Relaxed structures from a DFT study of these cases:
- N on Si's site with added H near the interface of Si3N4 on Si(001)
- N on Si's site near the interface of Si3N4 on Si(001)

They can include metastable forms and reference structures, such as a clean host or a free molecule. Learned potentials proposed many of the starting structures, and made any amorphous part.

A periodic cell (H18N73Si162, charge -1), relaxed in r2SCAN:
253
Lattice="11.5491 0 0 0 11.5491 0 0.5542 0.4135 28.1478" pbc="T T T"
H 7.213 2.538 0.024
N 6.865 3.504 0.074
N 11.396 5.005 0.107
Si 6.565 8.936 0.061
N 6.553 10.624 0.131
H 0.112 5.96 0.314
N 4.047 3.905 0.481
N 4.156 0.207 0.578
Si 9.71 0.437 0.817
Si 9.915 4.53 0.995
Si 9.719 8.451 0.98
Si 2.484 3.441 1.164
Si 2.547 11.502 1.246
Si 5.641 3.771 1.26
Si 2.819 7.71 1.345
Si 5.641 11.397 1.427
Si 5.216 7.821 1.573
Si 9.952 2.337 2.248
Si 2.129 5.644 2.356
Si 9.76 6.367 2.385
Si 5.877 5.793 2.543
Si 9.629 10.182 2.499
Si 5.979 1.87 2.643
Si 2.158 9.622 2.59
Si 2.26 1.779 2.721
Si 5.712 9.672 2.958
Si 0.18 6.021 3.697
Si 0.193 2.112 3.807
Si 8.04 2.094 3.789
Si 7.872 6.022 3.798
Si 0.095 9.855 3.789
Si 3.954 5.757 3.92
Si 7.827 9.826 3.98
Si 4.106 1.861 4.122
Si 3.827 9.716 4.245
Si 7.924 4.04 5.133
Si 0.177 4.078 5.114
Si 0.165 7.879 5.14
Si 0.158 0.194 5.225
Si 7.934 0.192 5.336
Si 4.041 3.893 5.311
Si 7.847 7.867 5.266
Si 3.924 7.696 5.36
Si 3.929 11.599 5.604
Si 9.823 3.996 6.52
Si 2.06 3.989 6.562
Si 6.013 4.01 6.572
Si 5.919 7.838 6.62
Si 9.818 7.812 6.555
Si 5.991 0.154 6.719
Si 1.982 7.845 6.653
Si 9.894 11.619 6.736
Si 1.902 0.107 6.83
Si 2.043 5.894 7.937
Si 9.806 5.893 7.914
Si 2.005 2.14 8.01
Si 5.973 2.132 7.997
Si 9.849 2.116 7.952
Si 5.958 5.92 7.962
Si 5.95 9.743 8.016
Si 10.092 9.586 8.091
Si 1.692 9.655 8.163
N 11.653 9.143 8.935
Si 3.994 2.149 9.296
Si 7.92 2.134 9.315
Si 7.886 5.942 9.303
Si 11.703 5.93 9.302
Si 3.991 5.96 9.277
Si 7.98 9.722 9.34
Si 3.872 9.778 9.316
Si 11.694 2.191 9.42
Si 11.691 8 10.36
Si 0.246 0.165 10.526
Si 3.997 0.19 10.611
Si 7.942 0.173 10.608
Si 3.992 4.078 10.671
Si 7.883 4.064 10.704
Si 11.716 4.118 10.749
Si 7.858 7.822 10.732
Si 3.997 7.861 10.688
Si 5.969 0.228 11.891
Si 9.901 0.178 11.904
Si 2.071 0.302 11.945
Si 5.913 4.097 12.026
Si 9.86 7.888 11.961
Si 2.017 7.955 11.961
Si 2.109 4.129 12.091
Si 9.8 4.107 12.082
Si 5.903 7.849 12.084
Si 9.82 2.085 13.243
Si 5.893 2.137 13.294
Si 9.813 9.816 13.291
Si 2.062 9.924 13.273
Si 5.976 9.891 13.262
Si 2.165 2.162 13.362
Si 5.878 5.937 13.534
Si 2.094 6.035 13.508
Si 9.835 6.006 13.506
Si 7.868 2.056 14.509
Si 4.031 10.053 14.535
Si 11.735 2.062 14.581
Si 7.883 9.773 14.636
Si 11.711 9.811 14.678
Si 4.043 2.235 14.785
Si 7.832 5.903 14.864
Si 11.759 5.968 14.947
Si 3.999 5.99 15.053
Si 7.857 11.75 15.899
Si 7.882 3.789 16.049
Si 4.117 8.262 15.95
Si 11.647 11.753 15.998
Si 4.014 0.309 16.102
Si 11.722 3.832 16.079
Si 7.775 7.907 16.117
Si 11.839 8.014 16.219
Si 4.004 3.851 16.548
H 9.609 9.814 17.147
Si 9.688 0.704 17.268
Si 9.805 3.187 17.266
Si 9.742 8.322 17.293
Si 1.995 0.26 17.382
Si 5.907 8.561 17.442
Si 2.358 8.7 17.383
Si 6.032 11.731 17.362
Si 6.181 3.266 17.625
Si 1.816 3.339 17.714
N 6.077 10.164 18.165
N 2.115 10.269 18.252
N 6.282 1.584 18.436
N 1.634 1.664 18.469
N 2.777 7.456 18.544
N 5.66 7.408 18.728
H 6.39 6.703 18.793
N 9.818 4.019 18.87
N 6.665 4.364 18.947
N 1.349 4.545 18.94
H 11.59 7.202 18.899
H 6.82 10.125 18.874
N 4.032 5.123 19.442
Si 4.189 6.857 19.401
N 11.139 9.901 19.437
Si 9.934 11.167 19.385
Si 1.363 7.353 19.536
Si 9.831 8.721 19.606
Si 8.241 4.084 19.666
Si 11.344 4.263 19.755
Si 1.252 10.166 19.782
Si 0.793 1.383 20.035
N 8.759 10.086 20.12
N 10.68 0.881 20.213
Si 6.424 1.703 20.197
Si 5.385 4.323 20.187
Si 2.482 4.912 20.261
H 10.059 1.667 20.373
N 7.838 2.629 20.602
N 1.642 8.752 20.55
N 5.12 2.724 20.698
N 0.516 2.937 20.652
N 1.754 6.351 20.815
N 1.602 11.552 20.801
H 4.011 10.262 20.868
N 9.309 7.767 20.986
H 6.15 8.694 21.009
N 8.406 5.054 21.09
N 4.167 7.19 21.186
N 10.964 5.074 21.274
N 6.003 0.573 21.493
Si 2.588 7.741 21.527
H 6.529 5.807 21.616
Si 8.364 9.224 21.595
N 5.791 5.117 21.672
Si 9.608 6.155 21.685
N 6.635 9.229 21.729
N 3.097 4.39 21.814
N 3.999 10.405 21.88
Si 11.26 3.489 22.041
Si 8.313 3.589 21.987
Si 4.9 1.805 22.149
Si 4.293 5.718 22.216
Si 2.662 11.484 22.224
Si 5.713 10.582 22.283
N 3.185 1.585 22.358
N 9.796 2.774 22.376
H 11.598 8.752 22.481
Si 2.516 3.116 22.832
H 11.031 11.561 22.805
N 11.313 7.965 23.053
N 2.417 8.081 23.117
N 0.831 3.043 23.216
N 8.973 9.536 23.233
N 9.293 6.413 23.424
N 8.001 3.802 23.702
N 5.45 2.029 23.816
Si 9.823 8.08 23.834
N 2.107 10.843 23.804
N 10.899 11.516 23.815
N 8.231 0.938 23.86
Si 9.115 2.409 23.898
N 4.225 5.945 23.926
Si 1.113 7.429 23.937
N 6.061 10.82 23.999
N 1.366 5.787 24.106
H 4.442 7.918 24.238
Si 9.235 11.073 24.184
Si 2.677 9.251 24.316
Si 6.596 0.877 24.447
N 3.091 3.526 24.376
H 0.603 5.277 24.543
Si 8.394 5.315 24.484
N 4.31 8.818 24.689
Si 11.995 2.742 24.84
Si 2.833 5.198 24.758
Si 0.806 11.536 24.778
N 7.046 6.289 24.895
Si 5.498 5.63 25.03
N 10.288 2.507 25.066
Si 4.472 2.786 25.071
N 1.413 8.436 25.328
Si 5.567 9.763 25.284
N 1.301 1.482 25.535
N 10.103 8.39 25.558
N 5.246 4.125 25.799
N 11.951 4.078 25.911
N 8.811 10.825 25.859
N 9.105 4.86 26.022
N 6.582 0.998 26.192
N 11.892 10.711 26.152
N 3.93 1.72 26.316
Si 10.309 3.708 26.257
N 6.987 8.825 26.287
Si 11.669 9.032 26.267
Si 8.822 9.213 26.362
N 2.822 5.319 26.501
Si 6.774 7.062 26.456
N 4.753 10.571 26.517
N 5.198 6.502 26.584
Si 2.312 1.704 26.947
Si 5.041 0.623 27.006
H 4.053 10.022 26.998
Si 8.003 11.924 27.04
Si 4.452 5.041 27.089
Si 1.42 4.559 27.175
H 10.269 3.227 27.634
Si 8.58 5.057 27.699
N 7.793 6.562 27.7
Si 11.999 11.067 27.834
N 9.039 1.31 27.908
N 2.063 3.164 27.948
N 11.604 9.237 28.032
N 2.042 11.869 27.997
H 8.387 7.288 28.091
H 2.998 8.31 28.06
N 8.845 8.987 28.07

A periodic cell (H18N73Si162, charge -1), relaxed in r2SCAN:
253
Lattice="11.5491 0 0 0 11.5491 0 0.5542 0.4135 28.1478" pbc="T T T"
N 6.891 3.534 0.02
N 11.422 5.027 0.097
Si 6.585 8.95 0.06
N 6.573 10.638 0.121
H 0.16 5.974 0.316
N 4.076 3.935 0.48
N 4.183 0.222 0.581
Si 9.736 0.452 0.815
Si 9.946 4.561 0.995
Si 9.741 8.467 0.983
Si 2.512 3.462 1.163
Si 5.691 3.803 1.229
Si 2.572 11.521 1.251
Si 2.851 7.731 1.351
Si 5.676 11.418 1.424
Si 5.248 7.832 1.571
Si 9.996 2.362 2.24
Si 2.161 5.671 2.368
Si 9.802 6.392 2.396
Si 5.938 5.812 2.542
Si 9.664 10.2 2.502
Si 6.045 1.917 2.594
Si 2.194 9.644 2.598
Si 2.295 1.806 2.722
Si 5.757 9.684 2.947
Si 0.214 6.07 3.733
Si 0.226 2.135 3.817
Si 8.088 2.135 3.777
Si 7.93 6.073 3.83
Si 0.129 9.885 3.798
Si 4.006 5.774 3.901
Si 7.866 9.846 3.985
Si 4.188 1.942 4.056
Si 3.877 9.74 4.235
Si 0.198 4.109 5.122
Si 7.948 4.074 5.138
Si 0.215 0.215 5.242
Si 0.218 7.939 5.191
Si 7.985 0.227 5.312
Si 4.053 3.93 5.317
Si 3.986 7.702 5.326
Si 7.943 7.924 5.327
Si 4.055 0.136 5.487
Si 9.843 4.053 6.531
Si 2.062 4.04 6.589
Si 6.026 4.035 6.574
Si 5.968 7.849 6.606
Si 2.083 7.918 6.641
Si 9.916 0.1 6.74
Si 2.086 0.167 6.695
Si 6.052 0.184 6.693
Si 9.914 7.934 6.692
Si 9.817 2.142 7.924
Si 9.81 5.946 7.941
Si 2.035 5.974 7.946
Si 2.025 2.127 7.974
Si 5.974 2.145 7.987
Si 5.96 5.94 7.965
Si 2.041 9.794 8.021
Si 6.007 9.76 7.977
Si 9.991 9.755 8.306
Si 4.022 9.782 9.232
Si 11.672 2.012 9.35
Si 3.989 2.146 9.289
Si 7.903 2.142 9.322
Si 3.983 5.973 9.278
Si 7.875 5.958 9.319
Si 11.69 6.054 9.334
Si 7.887 9.739 9.364
N 11.105 9.734 9.759
Si 11.556 11.367 10.486
Si 3.978 0.156 10.563
Si 7.84 0.18 10.62
Si 11.543 8.146 10.577
Si 3.974 4.073 10.658
Si 7.863 4.067 10.708
Si 11.695 4.064 10.696
Si 3.965 7.886 10.661
Si 7.81 7.825 10.755
Si 1.987 11.653 11.819
Si 5.89 0.224 11.915
Si 5.886 4.085 12.025
Si 1.991 7.928 11.977
Si 9.76 11.654 11.954
Si 2.07 4.074 12.057
Si 9.788 4.073 12.069
Si 5.846 7.831 12.089
Si 9.749 7.813 12.085
Si 2.063 2.047 13.242
Si 9.787 2.056 13.237
Si 5.844 2.127 13.297
Si 2.04 9.859 13.31
Si 5.939 9.871 13.269
Si 9.738 9.762 13.361
Si 5.839 5.916 13.537
Si 2.056 5.98 13.492
Si 9.777 5.93 13.558
Si 7.826 2.018 14.503
Si 11.7 2.014 14.568
Si 4.008 10.022 14.555
Si 3.952 2.166 14.722
Si 7.817 9.739 14.682
Si 11.671 9.777 14.696
Si 7.777 5.851 14.892
Si 3.955 5.946 15.041
Si 11.731 5.931 14.951
Si 7.824 11.726 15.914
Si 4.085 8.218 15.951
Si 11.619 11.721 16.006
Si 3.982 0.284 16.103
Si 7.854 3.744 16.052
Si 11.708 3.792 16.066
Si 7.743 7.861 16.14
Si 11.815 7.977 16.229
Si 3.949 3.798 16.505
H 9.589 9.786 17.132
Si 9.663 0.681 17.273
Si 9.787 3.157 17.259
Si 9.717 8.296 17.298
Si 5.877 8.529 17.444
Si 2.335 8.675 17.386
Si 6 11.708 17.369
Si 1.97 11.785 17.384
Si 6.155 3.222 17.616
Si 1.794 3.312 17.711
N 6.038 10.136 18.16
N 2.098 10.245 18.252
N 6.257 1.555 18.443
N 1.616 1.641 18.468
N 2.755 7.435 18.548
N 5.639 7.382 18.732
H 6.368 6.675 18.788
N 9.805 3.997 18.858
N 6.644 4.333 18.929
N 1.334 4.527 18.93
H 11.57 7.185 18.913
H 6.774 10.098 18.877
N 4.014 5.099 19.43
Si 4.168 6.833 19.4
N 11.126 9.89 19.436
Si 9.922 11.156 19.391
Si 1.345 7.335 19.545
Si 9.817 8.712 19.604
Si 8.225 4.066 19.654
Si 11.33 4.245 19.747
Si 1.241 10.149 19.787
Si 0.784 1.367 20.039
N 8.745 10.077 20.119
N 10.671 0.868 20.218
Si 6.415 1.687 20.201
Si 5.37 4.303 20.177
Si 2.469 4.891 20.259
H 10.051 1.651 20.396
N 7.829 2.618 20.599
N 0.512 2.925 20.65
N 1.627 8.735 20.556
N 5.11 2.708 20.698
N 1.744 6.332 20.818
N 1.596 11.537 20.803
H 4.016 10.252 20.869
N 9.303 7.76 20.982
H 6.14 8.67 21.033
N 8.399 5.045 21.073
N 4.157 7.173 21.179
N 10.956 5.064 21.261
N 6.002 0.562 21.497
Si 2.581 7.725 21.53
H 6.524 5.795 21.592
Si 8.36 9.216 21.598
N 5.786 5.105 21.654
Si 9.601 6.148 21.673
N 6.632 9.217 21.739
N 3.096 4.377 21.811
N 4 10.396 21.88
Si 11.261 3.485 22.038
Si 8.311 3.583 21.98
Si 4.899 1.796 22.154
Si 4.292 5.706 22.209
Si 2.663 11.474 22.225
Si 5.713 10.574 22.29
N 3.183 1.575 22.361
N 9.796 2.769 22.368
H 11.612 8.758 22.486
Si 2.519 3.108 22.835
H 11.047 11.557 22.804
N 11.325 7.968 23.053
N 2.427 8.075 23.118
N 0.834 3.043 23.215
N 8.982 9.538 23.228
N 9.3 6.415 23.41
N 8.009 3.806 23.696
N 5.457 2.03 23.812
Si 9.834 8.082 23.83
N 2.113 10.837 23.804
N 10.911 11.518 23.814
N 8.24 0.941 23.854
Si 9.123 2.412 23.895
N 4.235 5.942 23.917
Si 1.121 7.428 23.941
N 6.068 10.822 24
N 1.374 5.786 24.105
H 4.456 7.921 24.24
Si 9.246 11.077 24.179
Si 2.687 9.247 24.318
Si 6.606 0.88 24.444
N 3.099 3.525 24.374
H 0.614 5.274 24.546
Si 8.407 5.323 24.474
N 4.322 8.822 24.69
Si 12.006 2.742 24.841
Si 2.845 5.199 24.754
Si 0.819 11.537 24.78
N 7.059 6.296 24.884
Si 5.511 5.636 25.021
N 10.297 2.514 25.062
Si 4.484 2.791 25.07
N 1.425 8.434 25.331
Si 5.579 9.768 25.289
N 1.316 1.484 25.534
N 10.116 8.395 25.554
N 5.257 4.133 25.792
N 11.968 4.075 25.914
N 8.828 10.833 25.854
N 9.137 4.886 26.002
N 6.6 1.007 26.187
Si 10.323 3.72 26.248
N 11.91 10.714 26.154
N 3.948 1.725 26.315
N 7.003 8.837 26.28
Si 11.683 9.036 26.27
Si 6.79 7.074 26.444
Si 8.838 9.221 26.36
N 2.838 5.33 26.494
N 4.768 10.579 26.52
N 5.214 6.513 26.572
Si 2.331 1.713 26.948
Si 5.062 0.63 27.009
H 4.069 10.032 27.007
Si 8.026 11.935 27.035
Si 4.469 5.055 27.083
Si 1.44 4.568 27.172
H 10.256 3.247 27.627
Si 8.616 5.086 27.68
N 7.821 6.584 27.68
Si 12.022 11.074 27.836
N 9.065 1.317 27.903
N 2.091 3.178 27.945
N 11.625 9.244 28.034
N 2.064 11.879 28
H 7.785 2.98 28.118
H 8.401 7.315 28.081
H 3.03 8.327 28.065
N 8.867 9.003 28.07

A periodic cell (H18N73Si162, charge -1), relaxed in r2SCAN:
253
Lattice="11.5491 0 0 0 11.5491 0 0.5542 0.4135 28.1478" pbc="T T T"
H 7.154 2.559 0.069
N 6.82 3.529 0.119
N 11.371 5.022 0.094
Si 6.537 8.96 0.077
N 6.524 10.65 0.151
H 0.086 5.979 0.298
N 3.992 3.934 0.483
N 4.116 0.221 0.58
Si 9.682 0.454 0.824
Si 9.899 4.547 1.002
Si 9.693 8.473 0.992
Si 2.434 3.471 1.174
Si 5.571 3.809 1.283
Si 2.508 11.527 1.259
Si 2.763 7.759 1.368
Si 5.596 11.425 1.442
Si 5.158 7.876 1.591
Si 9.914 2.355 2.262
Si 2.082 5.692 2.373
Si 9.731 6.396 2.384
Si 5.816 5.848 2.546
Si 9.589 10.21 2.515
Si 2.106 9.665 2.629
Si 2.205 1.806 2.737
Si 5.884 1.906 2.67
Si 5.633 9.718 2.996
Si 0.141 6.094 3.726
Si 0.148 2.131 3.848
Si 7.962 2.154 3.758
Si 7.822 6.069 3.771
Si 11.597 9.913 3.838
Si 3.9 5.828 3.94
Si 7.764 9.868 3.978
Si 4.011 1.857 4.192
Si 3.749 9.778 4.313
Si 0.146 4.136 5.104
Si 7.899 4.096 5.11
Si 7.795 7.893 5.245
Si 11.632 7.952 5.204
Si 11.604 0.227 5.318
Si 7.801 0.275 5.278
Si 4.04 3.942 5.285
Si 3.826 7.758 5.436
Si 3.751 11.615 5.763
Si 2.069 4.138 6.495
Si 9.797 4.085 6.509
Si 6.005 4.036 6.561
Si 5.874 7.841 6.606
Si 9.719 7.926 6.592
Si 9.686 0.12 6.687
Si 5.896 0.163 6.723
Si 1.87 7.959 6.782
Si 1.683 0.302 7.091
Si 9.791 2.175 7.891
Si 2.071 5.95 7.95
Si 9.814 5.981 7.917
Si 5.966 2.151 7.978
Si 2.041 2.386 7.99
Si 5.974 5.932 7.96
Si 5.884 9.726 8.004
Si 9.879 9.743 8.082
N 1.148 11.005 8.601
Si 1.686 9.337 8.756
Si 4.012 2.165 9.297
Si 7.909 2.158 9.305
Si 11.683 2.371 9.304
Si 0.188 5.975 9.304
Si 4.032 5.952 9.295
Si 7.907 5.955 9.304
Si 7.856 9.722 9.268
Si 3.976 9.672 9.4
Si 0.489 0.236 10.124
Si 7.959 0.156 10.534
Si 0.46 7.973 10.489
Si 4.102 0.158 10.569
Si 4.032 4.066 10.689
Si 7.902 4.073 10.701
Si 7.961 7.841 10.705
Si 11.728 4.171 10.772
Si 4.156 7.785 10.779
Si 10.037 11.603 11.64
Si 2.155 0.183 11.839
Si 6.043 0.217 11.884
Si 9.999 7.863 11.915
Si 5.955 4.084 12.045
Si 2.144 4.085 12.094
Si 9.818 4.081 12.083
Si 2.212 7.788 12.11
Si 6.06 7.795 12.133
Si 9.925 1.975 13.095
Si 9.908 9.797 13.209
Si 2.178 2.069 13.286
Si 5.952 2.107 13.287
Si 2.134 9.849 13.261
Si 6.044 9.87 13.25
Si 9.9 5.984 13.496
Si 2.2 5.92 13.609
Si 5.962 5.895 13.577
Si 7.969 1.979 14.433
Si 11.77 2.006 14.537
Si 4.097 10.023 14.529
Si 7.969 9.752 14.591
Si 11.768 9.782 14.649
Si 4.07 2.169 14.741
Si 7.918 5.858 14.878
Si 11.809 5.923 14.961
Si 4.088 5.919 15.109
Si 4.156 8.226 15.946
Si 7.917 11.712 15.874
Si 7.96 3.716 16.005
Si 11.692 11.716 15.979
Si 4.056 0.272 16.101
Si 11.753 3.776 16.056
Si 7.833 7.883 16.094
Si 0.325 7.988 16.206
Si 4.04 3.784 16.533
H 9.653 9.795 17.143
Si 9.736 0.662 17.257
Si 9.848 3.132 17.263
Si 9.782 8.304 17.29
Si 6.084 11.697 17.345
Si 5.951 8.53 17.427
Si 2.39 8.68 17.372
Si 2.027 11.783 17.379
Si 6.23 3.205 17.594
Si 1.842 3.299 17.706
N 6.128 10.132 18.144
N 2.135 10.244 18.246
N 6.333 1.539 18.427
N 1.653 1.633 18.467
N 2.805 7.436 18.533
N 5.691 7.385 18.72
H 6.422 6.68 18.797
N 9.841 3.984 18.856
N 6.69 4.323 18.91
N 1.369 4.512 18.925
H 11.621 7.183 18.879
H 6.862 10.095 18.862
N 4.052 5.103 19.419
Si 4.214 6.838 19.392
N 11.156 9.878 19.442
Si 9.954 11.145 19.383
Si 1.39 7.334 19.523
Si 9.845 8.701 19.606
Si 8.261 4.057 19.651
Si 11.362 4.242 19.747
Si 1.271 10.143 19.779
Si 0.805 1.361 20.033
N 8.771 10.069 20.111
N 10.691 0.861 20.214
Si 6.441 1.677 20.192
Si 5.404 4.294 20.154
Si 2.503 4.89 20.244
H 10.069 1.647 20.372
N 1.667 8.729 20.539
N 7.846 2.614 20.599
N 0.524 2.917 20.649
N 5.127 2.698 20.67
N 1.771 6.327 20.8
N 1.613 11.53 20.797
H 4.011 10.242 20.877
N 9.313 7.754 20.984
H 6.152 8.689 21.007
N 8.417 5.041 21.069
N 4.18 7.166 21.18
N 10.973 5.059 21.262
N 6.009 0.561 21.495
Si 2.599 7.716 21.527
N 5.806 5.088 21.644
H 6.542 5.782 21.591
Si 8.369 9.215 21.592
Si 9.614 6.142 21.682
N 6.64 9.224 21.725
N 3.111 4.366 21.799
N 4.003 10.394 21.887
Si 11.259 3.475 22.033
Si 8.311 3.585 21.981
Si 4.901 1.797 22.138
Si 4.31 5.69 22.201
Si 2.664 11.472 22.226
N 3.185 1.575 22.348
Si 5.716 10.573 22.289
N 9.792 2.77 22.377
H 11.583 8.763 22.5
Si 2.513 3.103 22.824
H 11.015 11.562 22.808
N 11.301 7.962 23.054
N 2.411 8.076 23.112
N 0.828 3.034 23.211
N 8.967 9.533 23.233
N 9.289 6.402 23.425
N 7.993 3.803 23.695
N 5.441 2.029 23.811
Si 9.811 8.075 23.84
N 2.098 10.841 23.805
N 10.887 11.515 23.819
N 8.219 0.938 23.863
Si 9.105 2.408 23.898
N 4.229 5.932 23.909
Si 1.104 7.426 23.932
N 6.053 10.815 24.004
N 1.361 5.783 24.082
H 4.436 7.921 24.235
Si 9.222 11.073 24.192
Si 2.665 9.246 24.317
Si 6.583 0.876 24.45
N 3.083 3.523 24.366
H 0.6 5.271 24.524
Si 8.382 5.312 24.49
Si 2.826 5.195 24.739
N 4.297 8.817 24.694
Si 11.979 2.748 24.837
Si 0.797 11.54 24.779
N 7.038 6.293 24.9
Si 5.49 5.631 25.031
N 10.273 2.508 25.069
Si 4.461 2.786 25.069
N 1.394 8.434 25.325
Si 5.551 9.765 25.293
N 1.285 1.489 25.535
N 10.082 8.395 25.565
N 5.23 4.128 25.802
N 11.928 4.092 25.896
N 8.792 10.832 25.868
N 9.071 4.846 26.039
N 6.559 1.001 26.195
N 11.885 10.714 26.152
N 3.909 1.728 26.316
Si 10.291 3.707 26.264
N 6.964 8.835 26.297
Si 11.652 9.037 26.271
Si 8.8 9.22 26.374
N 2.8 5.327 26.481
Si 6.755 7.07 26.462
N 4.73 10.577 26.52
N 5.179 6.507 26.578
Si 5.014 0.629 27.012
Si 2.29 1.718 26.951
H 4.033 10.026 27.004
Si 4.423 5.051 27.083
Si 7.98 11.938 27.052
Si 1.396 4.575 27.161
H 10.283 3.235 27.646
Si 8.548 5.061 27.719
N 7.772 6.573 27.709
Si 11.972 11.081 27.836
N 9.016 1.331 27.909
N 2.031 3.183 27.947
N 11.574 9.254 28.036
N 2.012 11.887 28.004
H 8.36 7.3 28.105
H 2.937 8.37 28.085
N 8.816 9.005 28.083
